Within r2SCAN+rVV10, the 4-cation-layer brookite TiO$_{2}$(111) slab in vacuum (4 adsorbed HF per face per 74 Å² surface unit cell, indices based on a 9.2 × 5.4 × 5.1 Å unit cell) (remark: not checked against measurements) is found to have a surface energy (mean of both faces, relative to the crystal and free HF at 0 K) of -0.26 J/m² and a binding energy per adsorbed HF relative to the pristine film (negative for favorable binding) of -1.706 eV.
Within r2SCAN on r2SCAN+rVV10 geometries, a free-standing Hf$_{0.5}$Zr$_{0.5}$O$_{2}$ slab (parent phase: monoclinic P21/c, orientation: (101), cation layers: 8) (alternating Hf/Zr layers, coverage of 2 H$_{2}$O per 41 Å² surface cell on each side) (remark: the same calculation in r2SCAN+rVV10 missed its lab check) is found to have a surface energy (mean of both faces, relative to the crystal and free H2O at 0 K) of 0.32 J/m² and a binding energy per adsorbed H$_{2}$O relative to the pristine film (negative for favorable binding) of -1.854 eV.
Within r2SCAN+rVV10, an unsupported 5-cation-layer HfO$_{2}$ (100) slab cleaved from the antipolar Pbca phase (Miller indices referred to a 10.0 × 5.2 × 5.0 Å cell, clean surface) (remark: not checked against measurements; it may have no barrier to the lower form; only metastable) is found to have a surface energy (mean of both faces) of 2.45 J/m², an E$_{rel}$ (reference: bulk monoclinic P21/c) of 829.5 meV per cation, an E − E$_{min}$ (E$_{min}$: lowest energy found for this film) of 161 meV per cation and an absolute vacuum-level difference between the two surfaces of 0.23 eV.
Within r2SCAN on r2SCAN+rVV10 geometries, a freestanding (110)-oriented cubic fluorite CeO$_{2}$ (Fm-3m) film 8 cation layers thick (adsorbate density 2 NH$_{3}$/42 Å² on each face) (remark: not checked against measurements) is found to have a surface energy (mean of both faces, relative to the crystal and free NH3 at 0 K) of 0.69 J/m², a film energy relative to the bulk cubic (fluorite, Fm-3m) phase and free NH$_{3}$ molecules at 0 K of 222.6 meV per cation and a binding energy per adsorbed NH$_{3}$ relative to the pristine film (negative for favorable binding) of -0.692 eV.